Relaxed structures from a DFT study of In at the coincidence interface of Rh(111) with Al-terminated α-Al2O3(0001)

They can include metastable forms and reference structures, such as a clean host or a free molecule. Learned potentials proposed many of the starting structures, and made any amorphous part.

A periodic cell (InRh107), relaxed in r2SCAN:
108
Lattice="11.4019 0 0 0 11.4019 0 0 0 11.4019" pbc="T T T"
Rh 3.809 0 0
In 7.601 0 0
Rh 11.393 0 0
Rh 1.9 1.901 0
Rh 5.666 1.935 0
Rh 9.536 1.935 0
Rh 0.014 3.815 0
Rh 3.786 3.816 0
Rh 7.601 3.791 0
Rh 1.9 5.701 0
Rh 5.701 5.701 0
Rh 9.501 5.7 0
Rh 0.014 7.586 0
Rh 3.785 7.586 0
Rh 7.601 7.61 0
Rh 1.899 9.501 0
Rh 5.665 9.467 0
Rh 9.536 9.466 0.001
Rh 1.9 0 1.9
Rh 5.666 0 1.935
Rh 9.537 0 1.935
Rh 0.004 1.904 1.904
Rh 3.796 1.903 1.903
Rh 7.601 1.934 1.935
Rh 1.9 3.802 1.905
Rh 5.697 3.805 1.904
Rh 9.504 3.805 1.903
Rh 0.001 5.7 1.905
Rh 3.799 5.7 1.905
Rh 7.601 5.701 1.9
Rh 1.9 7.599 1.905
Rh 5.697 7.597 1.904
Rh 9.505 7.596 1.904
Rh 0.004 9.498 1.904
Rh 3.796 9.499 1.904
Rh 7.601 9.466 1.935
Rh 0.014 0 3.815
Rh 3.786 0 3.816
Rh 7.6 0 3.792
Rh 1.9 1.904 3.802
Rh 5.697 1.903 3.805
Rh 9.504 1.903 3.805
Rh 0 3.8 3.801
Rh 3.8 3.801 3.801
Rh 7.6 3.815 3.815
Rh 1.9 5.701 3.803
Rh 5.696 5.701 3.802
Rh 9.505 5.7 3.803
Rh 0 7.601 3.801
Rh 3.8 7.601 3.801
Rh 7.601 7.586 3.815
Rh 1.9 9.497 3.802
Rh 5.698 9.498 3.805
Rh 9.504 9.499 3.805
Rh 1.9 0 5.701
Rh 5.7 -0.001 5.701
Rh 9.501 0 5.701
Rh 0.001 1.905 5.701
Rh 3.799 1.904 5.701
Rh 7.601 1.9 5.701
Rh 1.9 3.803 5.701
Rh 5.696 3.802 5.701
Rh 9.505 3.801 5.701
Rh 0.002 5.7 5.701
Rh 3.798 5.701 5.701
Rh 7.601 5.701 5.701
Rh 1.9 7.599 5.701
Rh 5.696 7.6 5.701
Rh 9.505 7.6 5.701
Rh 0 9.497 5.701
Rh 3.799 9.497 5.701
Rh 7.601 9.501 5.701
Rh 0.014 0 7.587
Rh 3.785 0 7.587
Rh 7.601 0 7.61
Rh 1.9 1.904 7.6
Rh 5.697 1.903 7.597
Rh 9.504 1.903 7.597
Rh 0 3.8 7.601
Rh 3.8 3.801 7.601
Rh 7.601 3.816 7.587
Rh 1.9 5.701 7.599
Rh 5.696 5.701 7.6
Rh 9.505 5.7 7.6
Rh 0 7.6 7.601
Rh 3.8 7.601 7.601
Rh 7.601 7.586 7.587
Rh 1.899 9.497 7.6
Rh 5.698 9.498 7.597
Rh 9.504 9.498 7.597
Rh 1.9 -0.001 9.502
Rh 5.665 0 9.467
Rh 9.535 0 9.467
Rh 0.004 1.903 9.498
Rh 3.796 1.903 9.498
Rh 7.6 1.935 9.467
Rh 1.9 3.802 9.497
Rh 5.697 3.805 9.498
Rh 9.505 3.805 9.498
Rh 0 5.701 9.497
Rh 3.798 5.701 9.497
Rh 7.601 5.701 9.502
Rh 1.899 7.6 9.497
Rh 5.697 7.597 9.499
Rh 9.504 7.597 9.498
Rh 0.004 9.498 9.499
Rh 3.796 9.498 9.498
Rh 7.601 9.467 9.467

A periodic cell (InRh108), relaxed in r2SCAN:
109
Lattice="11.4019 0 0 0 11.4019 0 0 0 11.4019" pbc="T T T"
Rh 3.737 9.508 1.478
Rh 9.437 0.057 1.846
Rh 3.738 1.956 1.829
Rh 3.738 5.66 1.828
Rh 9.438 7.558 1.846
Rh 7.552 9.509 1.791
Rh 11.324 9.509 1.792
Rh 7.547 1.924 1.878
Rh 11.331 1.925 1.88
Rh 1.82 3.808 1.872
Rh 5.654 3.808 1.873
Rh 9.438 3.808 1.894
Rh 7.546 5.691 1.878
Rh 11.33 5.691 1.879
Rh 1.855 7.617 1.906
Rh 5.621 7.619 1.905
Rh 1.853 11.398 1.904
Rh 5.619 11.398 1.906
Rh 7.554 0.111 3.795
Rh 11.325 0.109 3.795
Rh 3.737 0.423 3.795
Rh 9.439 1.911 3.795
Rh 1.79 1.974 3.796
Rh 5.684 1.972 3.793
Rh 3.737 3.807 3.795
Rh 7.554 3.807 3.795
Rh 11.323 3.807 3.796
Rh 1.79 5.642 3.797
Rh 5.684 5.641 3.794
Rh 9.439 5.704 3.795
Rh 3.738 7.192 3.796
Rh 7.552 7.504 3.796
Rh 11.324 7.504 3.796
Rh 1.41 9.508 3.795
Rh 3.74 9.508 3.795
Rh 6.069 9.508 3.796
In 9.438 9.508 3.795
Rh 9.439 0.056 5.745
Rh 7.547 1.924 5.711
Rh 11.331 1.924 5.712
Rh 1.821 3.807 5.718
Rh 5.655 3.806 5.718
Rh 9.439 3.807 5.697
Rh 7.546 5.689 5.711
Rh 11.33 5.69 5.713
Rh 1.856 7.619 5.685
Rh 5.622 7.619 5.686
Rh 9.44 7.558 5.745
Rh 1.854 11.398 5.686
Rh 5.62 11.399 5.684
Rh 3.737 1.954 5.762
Rh 3.737 5.659 5.762
Rh 7.553 9.507 5.799
Rh 11.325 9.508 5.799
Rh 3.738 9.508 6.112
Rh 7.546 0.022 7.613
Rh 11.329 0.022 7.613
Rh 3.739 0.074 7.644
Rh 1.825 1.919 7.609
Rh 5.65 1.92 7.609
Rh 9.438 1.928 7.616
Rh 3.737 3.807 7.61
Rh 7.539 3.807 7.602
Rh 11.338 3.807 7.603
Rh 1.825 5.695 7.608
Rh 5.649 5.695 7.609
Rh 9.439 5.686 7.617
Rh 3.737 7.541 7.643
Rh 7.546 7.593 7.613
Rh 11.33 7.592 7.614
Rh 9.438 9.508 7.6
Rh 1.789 9.509 7.662
Rh 5.685 9.507 7.662
Rh 1.82 0.03 9.496
Rh 5.655 0.029 9.496
Rh 9.439 0.01 9.496
Rh 3.738 1.921 9.496
Rh 7.538 1.914 9.497
Rh 11.338 1.913 9.496
Rh 1.84 3.808 9.496
Rh 5.635 3.807 9.496
Rh 9.438 3.807 9.496
Rh 3.738 5.694 9.496
Rh 7.539 5.701 9.496
Rh 11.339 5.701 9.495
Rh 1.82 7.586 9.496
Rh 5.654 7.585 9.496
Rh 9.438 7.604 9.496
Rh 3.737 9.508 9.496
Rh 7.554 9.509 9.497
Rh 11.323 9.508 9.496
Rh 3.738 0.074 11.35
Rh 3.736 7.541 11.348
Rh 1.79 9.509 11.33
Rh 5.685 9.507 11.33
Rh 7.547 0.022 11.378
Rh 11.33 0.022 11.379
Rh 1.826 1.92 11.384
Rh 5.65 1.919 11.385
Rh 9.438 1.929 11.376
Rh 3.738 3.808 11.382
Rh 7.539 3.808 11.39
Rh 11.338 3.808 11.39
Rh 1.825 5.695 11.384
Rh 5.65 5.696 11.384
Rh 9.438 5.686 11.376
Rh 7.547 7.592 11.379
Rh 11.331 7.593 11.379
Rh 9.439 9.508 11.393

A periodic cell (Al32InO48Rh83), relaxed in r2SCAN with the first 28 atoms held:
164
Lattice="8.0621 4.6547 0 -8.0621 4.6547 0 0 0 24.9" pbc="T T T"
O 1.308 0.843 20.363
O 2.65 3.04 20.363
O 0.077 3.103 20.363
O -2.723 3.17 20.363
O 5.339 3.17 20.363
O -3.954 5.43 20.363
O -1.381 5.367 20.363
O 4.108 5.43 20.363
O 6.681 5.367 20.363
O 1.308 5.498 20.363
O 2.65 7.694 20.363
O 0.077 7.758 20.363
Al -1.342 2.329 20.955
Al -5.374 4.656 20.955
Al 2.689 4.656 20.955
Al -1.342 6.983 20.955
Rh 0.012 1.549 23.277
Rh 2.687 1.564 23.277
Rh -4.019 3.876 23.277
Rh -1.344 3.892 23.277
Rh 1.336 3.872 23.277
Rh 4.043 3.876 23.277
Rh 6.718 3.892 23.277
Rh -2.695 6.2 23.277
Rh 0.012 6.203 23.277
Rh 2.687 6.219 23.277
Rh 5.367 6.2 23.277
Rh 1.336 8.527 23.277
Rh -1.343 0.787 0.535
Rh -5.375 3.115 0.536
Rh -2.679 3.094 0.534
Rh -0.013 3.098 0.536
Rh 2.688 3.115 0.537
Rh -6.71 5.422 0.537
Rh -4.044 5.426 0.536
Rh -1.345 5.441 0.537
Rh 1.352 5.422 0.536
Rh 4.018 5.426 0.533
Rh -2.679 7.75 0.537
Rh -0.012 7.753 0.537
Rh -1.345 2.325 2.72
Rh 1.342 2.328 2.696
Rh 4.029 2.327 2.701
Rh -5.377 4.655 2.718
Rh -2.69 4.655 2.699
Rh -0.002 4.654 2.701
Rh 2.685 4.654 2.72
Rh 5.374 4.655 2.699
Rh -1.346 6.981 2.717
Rh 1.342 6.981 2.697
Rh 4.03 6.981 2.701
Rh 0 9.307 2.704
Rh -0.001 1.547 4.901
Rh 2.686 1.551 4.902
Rh -4.034 3.877 4.899
Rh -1.35 3.878 4.901
Rh 1.336 3.877 4.908
Rh 4.027 3.88 4.902
Rh 6.718 3.878 4.901
Rh -2.691 6.208 4.908
Rh -0.003 6.203 4.902
Rh 2.684 6.205 4.899
Rh 5.371 6.205 4.908
Rh 1.346 8.529 4.911
Rh 1.34 0.776 7.101
Rh -2.696 3.102 7.101
Rh 0.003 3.108 7.082
Rh 2.691 3.104 7.101
Rh -4.04 5.423 7.105
Rh -1.345 5.423 7.101
Rh 1.344 5.434 7.106
Rh 4.023 5.432 7.101
Rh 6.717 5.428 7.095
Rh -2.693 7.746 7.083
Rh -0.008 7.756 7.102
Rh 2.676 7.761 7.095
Rh -1.355 2.322 9.246
Rh 1.339 2.328 9.239
Rh 5.37 4.659 9.236
Rh 4.031 2.327 9.285
Rh -5.371 4.646 9.29
Rh -2.704 4.645 9.271
Rh -0.004 4.646 9.285
Rh 2.682 4.667 9.284
Rh -1.351 6.979 9.255
Rh 1.349 6.976 9.276
Rh 4.021 6.983 9.291
Rh -0.003 9.307 9.293
Rh 0.02 1.606 11.416
Rh 1.397 3.832 11.429
Rh -1.397 3.881 11.435
Rh 3.999 3.908 11.433
Rh -5.444 6.165 11.45
Rh -2.63 6.168 11.429
Rh -0.001 6.274 11.448
Rh -1.389 8.478 11.418
Rh -4.04 3.929 11.531
Rh 2.631 6.179 11.528
Rh 1.42 8.48 11.458
In 5.37 6.194 11.689
Al -0.001 0.003 13.344
Al 4.033 2.329 13.361
Al -0.002 4.641 13.359
O 2.577 1.551 13.836
O 1.397 3.779 13.844
O -1.449 3.855 13.841
O 6.62 3.861 13.838
O -4.009 3.952 13.788
O 4.073 3.975 13.839
O -2.614 6.135 13.828
O 2.612 6.185 13.788
O 0.02 6.299 13.819
O 1.404 8.45 13.827
O 0.043 1.641 13.86
O 5.417 6.147 13.88
Al -4.054 2.34 14.524
Al 2.666 4.633 14.748
Al -5.385 4.682 14.745
Al -1.314 2.325 14.789
Al -1.344 6.984 14.787
Al 5.412 4.631 15.027
Al -2.689 4.7 14.994
Al 1.299 6.956 14.985
Al 1.342 2.325 15.056
O -2.731 3.037 15.878
O -5.29 3.104 15.852
O 3.969 5.495 15.884
O -1.341 0.886 16.019
O -0.114 3.046 16.015
O 2.695 3.231 16.002
O -6.608 5.354 16.003
O -4.13 5.379 15.988
O 1.432 5.373 15.985
O -1.355 5.528 15.987
O -2.596 7.716 15.994
O -0.077 7.697 15.985
Al 4.042 2.344 16.913
Al -0.02 4.66 16.913
Al 0.012 9.286 16.914
Al -4.03 2.33 17.058
Al -1.292 2.292 17.424
Al 2.638 4.635 17.4
Al -5.369 4.718 17.406
Al -1.344 6.981 17.396
O 0.051 1.423 18.201
O 2.776 1.656 18.195
O -4.031 3.782 18.189
O 4.052 3.804 18.165
O -1.287 3.936 18.17
O 1.215 3.908 18.194
O 6.813 3.947 18.191
O 0.015 6.093 18.188
O -2.795 6.25 18.188
O 2.772 6.261 18.19
O 5.286 6.256 18.196
O 1.271 8.553 18.163
Al 1.346 2.33 19.268
Al -2.685 4.661 19.255
Al 5.379 4.65 19.255
Al 1.339 6.982 19.254
Al 4.033 2.331 19.502
Al -8.059 4.653 19.503
Al -0.001 4.656 19.502
Al -4.03 2.328 19.553

A periodic cell (Al32InO48Rh83), relaxed in r2SCAN with the first 28 atoms held:
164
Lattice="8.0621 4.6547 0 -8.0621 4.6547 0 0 0 24.9" pbc="T T T"
O 1.308 0.843 20.363
O 2.65 3.04 20.363
O 0.077 3.103 20.363
O -2.723 3.17 20.363
O 5.339 3.17 20.363
O -3.954 5.43 20.363
O -1.381 5.367 20.363
O 4.108 5.43 20.363
O 6.681 5.367 20.363
O 1.308 5.498 20.363
O 2.65 7.694 20.363
O 0.077 7.758 20.363
Al -1.342 2.329 20.955
Al -5.374 4.656 20.955
Al 2.689 4.656 20.955
Al -1.342 6.983 20.955
Rh 0.012 1.549 23.277
Rh 2.687 1.564 23.277
Rh -4.019 3.876 23.277
Rh -1.344 3.892 23.277
Rh 1.336 3.872 23.277
Rh 4.043 3.876 23.277
Rh 6.718 3.892 23.277
Rh -2.695 6.2 23.277
Rh 0.012 6.203 23.277
Rh 2.687 6.219 23.277
Rh 5.367 6.2 23.277
Rh 1.336 8.527 23.277
Rh -1.342 0.788 0.539
Rh -5.373 3.115 0.54
Rh -2.678 3.095 0.538
Rh -0.012 3.1 0.54
Rh 2.69 3.116 0.539
Rh -6.71 5.422 0.538
Rh -4.043 5.427 0.538
Rh -1.342 5.443 0.538
Rh 1.353 5.422 0.539
Rh 4.019 5.427 0.538
Rh -2.679 7.75 0.54
Rh -0.012 7.754 0.538
Rh 0 0.001 2.71
Rh -4.028 2.326 2.712
Rh -1.342 2.329 2.722
Rh 1.343 2.329 2.702
Rh 4.028 2.326 2.712
Rh -5.374 4.654 2.722
Rh -2.688 4.655 2.702
Rh 0 4.659 2.712
Rh 2.688 4.655 2.725
Rh 5.374 4.654 2.702
Rh -1.345 6.983 2.723
Rh 1.344 6.983 2.702
Rh -2.695 1.557 4.904
Rh 0.001 1.552 4.914
Rh 2.695 1.556 4.903
Rh -6.718 3.879 4.915
Rh -4.035 3.884 4.915
Rh -1.347 3.874 4.916
Rh 1.346 3.874 4.916
Rh 4.035 3.884 4.916
Rh 6.718 3.879 4.914
Rh -2.681 6.207 4.916
Rh 0 6.197 4.903
Rh 2.681 6.207 4.916
Rh -1.361 0.787 7.091
Rh 1.362 0.787 7.091
Rh -5.382 3.109 7.127
Rh -2.693 3.105 7.114
Rh -0.001 3.095 7.127
Rh 2.695 3.106 7.114
Rh 5.383 3.108 7.127
Rh -4.027 5.436 7.113
Rh -1.341 5.425 7.114
Rh 1.343 5.424 7.115
Rh 4.025 5.436 7.114
Rh 0 7.738 7.091
Rh -4.028 2.326 9.319
Rh 4.027 2.326 9.319
Rh -1.361 2.362 9.304
Rh 1.36 2.362 9.29
Rh -5.337 4.653 9.304
Rh -2.688 4.655 9.282
Rh 0 4.658 9.319
Rh 2.687 4.655 9.297
Rh 5.336 4.652 9.29
Rh 1.364 6.95 9.29
Rh -1.365 6.951 9.304
In 0 0 9.397
Rh 2.601 1.503 11.485
Rh 0 1.692 11.543
Rh -1.425 3.846 11.489
Rh 1.422 3.842 11.488
Rh 6.596 3.809 11.542
Rh -4.021 3.964 11.488
Rh 4.023 3.965 11.489
Rh -2.62 6.154 11.489
Rh 2.615 6.155 11.489
Rh 5.458 6.157 11.486
Rh 0 6.304 11.486
Rh 1.464 8.462 11.542
Al 0.001 0.001 13.427
Al -4.027 2.326 13.42
Al 4.028 2.326 13.42
Al 0.001 4.659 13.42
O 2.568 1.522 13.824
O 0.034 1.667 13.826
O 1.426 3.795 13.823
O -1.459 3.853 13.823
O 6.603 3.851 13.825
O -3.995 3.993 13.823
O 4.064 3.993 13.822
O -2.606 6.12 13.823
O 5.461 6.118 13.823
O 2.573 6.178 13.822
O 0.034 6.325 13.823
O 1.427 8.448 13.826
Al -1.345 2.33 14.8
Al -5.372 4.655 14.8
Al 2.688 4.655 14.797
Al -1.344 6.981 14.8
Al 1.346 2.329 15.059
Al -2.687 4.655 15.057
Al 5.374 4.656 15.059
Al 1.345 6.981 15.059
O -1.337 0.874 15.983
O -2.605 3.051 15.985
O -0.086 3.06 15.984
O -5.369 3.201 15.984
O 2.694 3.202 15.984
O -6.636 5.377 15.984
O -4.117 5.387 15.985
O 1.426 5.377 15.984
O 3.944 5.388 15.984
O -1.337 5.529 15.984
O -2.605 7.705 15.984
O -0.086 7.715 15.983
Al 0.001 0.001 16.92
Al -4.03 2.328 16.92
Al 4.032 2.328 16.92
Al 0.001 4.655 16.92
Al -1.342 2.328 17.4
Al -5.374 4.655 17.4
Al 2.688 4.656 17.399
Al -1.343 6.983 17.4
O 0.021 1.446 18.189
O 2.771 1.623 18.189
O -4.01 3.773 18.189
O 4.052 3.773 18.189
O 1.242 3.916 18.189
O -1.26 3.95 18.189
O 6.802 3.95 18.189
O 0.021 6.1 18.188
O -2.789 6.244 18.189
O 5.273 6.244 18.188
O 2.771 6.278 18.189
O 1.242 8.571 18.189
Al 1.345 2.329 19.244
Al -2.686 4.656 19.245
Al 5.376 4.656 19.245
Al 1.345 6.983 19.244
Al 0.001 0.001 19.496
Al -4.03 2.328 19.496
Al 4.032 2.328 19.496
Al 0.001 4.656 19.496

A periodic cell (Al32InO48Rh83), relaxed in r2SCAN with the first 28 atoms held:
164
Lattice="8.0621 4.6547 0 -8.0621 4.6547 0 0 0 24.9" pbc="T T T"
O 1.308 0.843 20.363
O 2.65 3.04 20.363
O 0.077 3.103 20.363
O -2.723 3.17 20.363
O 5.339 3.17 20.363
O -3.954 5.43 20.363
O -1.381 5.367 20.363
O 4.108 5.43 20.363
O 6.681 5.367 20.363
O 1.308 5.498 20.363
O 2.65 7.694 20.363
O 0.077 7.758 20.363
Al -1.342 2.329 20.955
Al -5.374 4.656 20.955
Al 2.689 4.656 20.955
Al -1.342 6.983 20.955
Rh 0.012 1.549 23.277
Rh 2.687 1.564 23.277
Rh -4.019 3.876 23.277
Rh -1.344 3.892 23.277
Rh 1.336 3.872 23.277
Rh 4.043 3.876 23.277
Rh 6.718 3.892 23.277
Rh -2.695 6.2 23.277
Rh 0.012 6.203 23.277
Rh 2.687 6.219 23.277
Rh 5.367 6.2 23.277
Rh 1.336 8.527 23.277
Rh -1.343 0.788 0.539
Rh -5.374 3.116 0.537
Rh -2.677 3.096 0.537
Rh -0.011 3.098 0.538
Rh 2.687 3.116 0.538
Rh -6.708 5.424 0.538
Rh -4.042 5.425 0.539
Rh -1.344 5.443 0.538
Rh 1.353 5.424 0.539
Rh 4.02 5.425 0.537
Rh -2.677 7.752 0.538
Rh -0.011 7.752 0.537
Rh -0.001 0.001 2.703
Rh -4.031 2.328 2.704
Rh -1.345 2.326 2.721
Rh 1.344 2.328 2.706
Rh 4.032 2.327 2.703
Rh -5.372 4.655 2.721
Rh -2.684 4.654 2.708
Rh 0.001 4.656 2.703
Rh 2.686 4.657 2.721
Rh 5.372 4.654 2.708
Rh -1.343 6.983 2.724
Rh 1.344 6.986 2.708
Rh -2.683 1.557 4.916
Rh 0 1.552 4.912
Rh 2.687 1.552 4.912
Rh -4.037 3.881 4.915
Rh -1.355 3.886 4.897
Rh 1.344 3.88 4.913
Rh 4.042 3.885 4.897
Rh -2.691 6.212 4.915
Rh -0.002 6.201 4.914
Rh 2.689 6.201 4.915
Rh -1.338 8.535 4.915
Rh 1.343 8.522 4.898
Rh -1.335 0.781 7.127
Rh -2.694 3.107 7.114
Rh -0.028 3.119 7.077
Rh 2.715 3.121 7.076
Rh 5.382 3.107 7.116
Rh -6.716 5.399 7.077
Rh -4.039 5.436 7.128
Rh -1.349 5.435 7.116
Rh 1.344 5.422 7.128
Rh 4.037 5.436 7.113
Rh -0.001 7.752 7.116
Rh 2.689 7.751 7.113
Rh -4.031 2.328 9.321
Rh -1.377 2.329 9.307
In 1.344 2.328 9.296
Rh -5.359 4.626 9.307
Rh -2.685 4.654 9.286
Rh -0.017 4.688 9.328
Rh 2.705 4.684 9.307
Rh 5.372 4.654 9.286
Rh -3.994 6.982 9.327
Rh -1.344 6.983 9.299
Rh 1.344 6.985 9.286
Rh -0.018 9.279 9.328
Rh -0.029 1.608 11.52
Rh -6.643 3.845 11.486
Rh -1.412 3.83 11.486
Rh 6.637 3.836 11.492
Rh 1.406 3.875 11.52
Rh -4.022 3.959 11.489
Rh 4.021 3.962 11.486
Rh -5.411 6.153 11.52
Rh -2.61 6.159 11.491
Rh 2.612 6.175 11.488
Rh 5.439 6.158 11.489
Rh 0.002 6.298 11.492
Al -0.001 0 13.439
Al -4.031 2.328 13.428
Al 0.001 4.657 13.439
Al -4.029 6.982 13.438
O 2.569 1.529 13.838
O 0.04 1.667 13.837
O -1.46 3.849 13.823
O 1.424 3.788 13.838
O 6.598 3.849 13.82
O -3.996 3.997 13.821
O 4.064 3.996 13.823
O -2.6 6.117 13.821
O 5.46 6.119 13.822
O 2.57 6.178 13.822
O 0.034 6.327 13.821
O 1.43 8.448 13.824
Al -1.343 2.327 14.8
Al -5.373 4.656 14.8
Al 2.687 4.656 14.8
Al -1.343 6.983 14.798
Al 1.345 2.328 15.066
Al -2.686 4.654 15.057
Al 5.374 4.656 15.057
Al 1.345 6.984 15.057
O -1.338 0.873 15.984
O -2.606 3.05 15.984
O -0.089 3.06 15.991
O -5.367 3.201 15.984
O 2.695 3.204 15.991
O -6.635 5.376 15.991
O -4.116 5.388 15.985
O 1.425 5.379 15.985
O 3.944 5.388 15.984
O -1.336 5.529 15.983
O -2.606 7.704 15.982
O -0.087 7.716 15.982
Al 0 0.001 16.921
Al -4.03 2.328 16.92
Al 4.033 2.328 16.921
Al 0.001 4.656 16.921
Al -1.342 2.329 17.4
Al -5.375 4.656 17.4
Al 2.689 4.655 17.4
Al -1.343 6.983 17.4
O 0.02 1.445 18.19
O 2.772 1.623 18.19
O -4.011 3.773 18.189
O 4.053 3.773 18.19
O 1.242 3.917 18.19
O -1.26 3.951 18.19
O 6.802 3.95 18.189
O 0.021 6.101 18.189
O -2.788 6.244 18.189
O 5.274 6.244 18.189
O 2.772 6.277 18.189
O 1.242 8.57 18.19
Al 1.345 2.329 19.245
Al -2.686 4.656 19.244
Al 5.376 4.656 19.244
Al 1.345 6.983 19.244
Al 0.001 0.001 19.496
Al -4.03 2.328 19.496
Al 4.032 2.328 19.497
Al 0.001 4.656 19.497

A periodic cell (Al32InO48Rh83), relaxed in r2SCAN with the first 28 atoms held:
164
Lattice="8.0621 4.6547 0 -8.0621 4.6547 0 0 0 24.9" pbc="T T T"
O 1.308 0.843 20.363
O 2.65 3.04 20.363
O 0.077 3.103 20.363
O -2.723 3.17 20.363
O 5.339 3.17 20.363
O -3.954 5.43 20.363
O -1.381 5.367 20.363
O 4.108 5.43 20.363
O 6.681 5.367 20.363
O 1.308 5.498 20.363
O 2.65 7.694 20.363
O 0.077 7.758 20.363
Al -1.342 2.329 20.955
Al -5.374 4.656 20.955
Al 2.689 4.656 20.955
Al -1.342 6.983 20.955
Rh 0.012 1.549 23.277
Rh 2.687 1.564 23.277
Rh -4.019 3.876 23.277
Rh -1.344 3.892 23.277
Rh 1.336 3.872 23.277
Rh 4.043 3.876 23.277
Rh 6.718 3.892 23.277
Rh -2.695 6.2 23.277
Rh 0.012 6.203 23.277
Rh 2.687 6.219 23.277
Rh 5.367 6.2 23.277
Rh 1.336 8.527 23.277
Rh -1.342 0.79 0.538
Rh -5.374 3.117 0.537
Rh -2.677 3.096 0.538
Rh -0.012 3.099 0.537
Rh 2.689 3.117 0.537
Rh -6.707 5.423 0.539
Rh -4.043 5.426 0.536
Rh -1.342 5.445 0.539
Rh 1.355 5.423 0.537
Rh 4.019 5.426 0.539
Rh -2.677 7.75 0.537
Rh -0.012 7.753 0.536
Rh 0.002 0.001 2.703
Rh -4.031 2.328 2.703
Rh -1.343 2.329 2.726
Rh 1.345 2.327 2.7
Rh 4.032 2.328 2.705
Rh -5.372 4.655 2.728
Rh -2.686 4.657 2.7
Rh 0 4.657 2.703
Rh 2.686 4.655 2.728
Rh 5.374 4.656 2.7
Rh -1.343 6.986 2.728
Rh 1.344 6.983 2.701
Rh -2.687 1.553 4.912
Rh 0.002 1.553 4.911
Rh 2.684 1.557 4.914
Rh -4.04 3.885 4.898
Rh -1.344 3.881 4.911
Rh 1.354 3.887 4.899
Rh 4.038 3.881 4.914
Rh -2.688 6.202 4.915
Rh 0.004 6.202 4.913
Rh 2.691 6.213 4.914
Rh -1.343 8.524 4.898
Rh 1.338 8.536 4.914
Rh 1.339 0.78 7.128
Rh -5.379 3.11 7.115
Rh -2.711 3.121 7.077
Rh 0.027 3.119 7.076
Rh 2.697 3.11 7.113
Rh -4.038 5.437 7.113
Rh -1.341 5.425 7.127
Rh 1.352 5.435 7.115
Rh 4.037 5.437 7.127
Rh 6.719 5.402 7.077
Rh -2.686 7.75 7.114
Rh 0 7.752 7.114
In -1.343 2.329 9.303
Rh 1.378 2.329 9.293
Rh 4.032 2.329 9.32
Rh 5.359 4.627 9.293
Rh -5.371 4.655 9.299
Rh -2.703 4.685 9.293
Rh 0.018 4.688 9.328
Rh 2.685 4.655 9.299
Rh -1.343 6.987 9.299
Rh 1.344 6.983 9.284
Rh 3.996 6.983 9.328
Rh 0.02 9.28 9.328
Rh 0.035 1.604 11.518
Rh -6.64 3.834 11.49
Rh 1.407 3.828 11.485
Rh -1.406 3.885 11.517
Rh 6.642 3.851 11.485
Rh -4.018 3.96 11.486
Rh 4.025 3.959 11.487
Rh -5.439 6.163 11.486
Rh -2.617 6.174 11.488
Rh 2.608 6.162 11.49
Rh 5.402 6.152 11.518
Rh 0.001 6.299 11.49
Al 0.003 0.001 13.439
Al -4.031 2.327 13.44
Al 4.032 2.329 13.428
Al 0 4.657 13.439
O 2.571 1.523 13.821
O 0.03 1.669 13.837
O -1.458 3.847 13.837
O 1.428 3.791 13.823
O 6.601 3.852 13.823
O -3.995 3.997 13.823
O 4.065 3.997 13.821
O -2.602 6.12 13.821
O 5.462 6.124 13.837
O 2.568 6.176 13.821
O 0.034 6.327 13.821
O 1.432 8.446 13.821
Al -1.343 2.329 14.809
Al -5.372 4.656 14.798
Al 2.688 4.654 14.798
Al -1.344 6.984 14.798
Al 1.344 2.328 15.059
Al -2.685 4.655 15.059
Al 5.376 4.657 15.059
Al 1.345 6.983 15.058
O -1.338 0.873 15.991
O -2.605 3.052 15.991
O -0.085 3.06 15.991
O -5.367 3.201 15.983
O 2.695 3.201 15.984
O -6.635 5.377 15.985
O -4.117 5.388 15.984
O 1.425 5.377 15.983
O 3.943 5.388 15.984
O -1.336 5.53 15.984
O -2.605 7.705 15.984
O -0.086 7.717 15.983
Al 0.002 0.001 16.922
Al -4.03 2.328 16.922
Al 4.032 2.329 16.92
Al 0.001 4.656 16.922
Al -1.343 2.329 17.404
Al -5.373 4.656 17.399
Al 2.689 4.656 17.399
Al -1.343 6.983 17.399
O 0.021 1.445 18.191
O 2.771 1.623 18.189
O -4.011 3.773 18.19
O 4.052 3.773 18.189
O 1.243 3.917 18.19
O 6.803 3.95 18.19
O -1.259 3.951 18.191
O 0.021 6.101 18.189
O -2.789 6.244 18.189
O 5.273 6.244 18.191
O 2.771 6.277 18.189
O 1.243 8.571 18.189
Al 1.345 2.329 19.245
Al -2.686 4.656 19.245
Al 5.376 4.655 19.245
Al 1.345 6.983 19.244
Al 0.001 0.001 19.497
Al -4.03 2.328 19.497
Al 4.032 2.328 19.496
Al 0.002 4.656 19.497
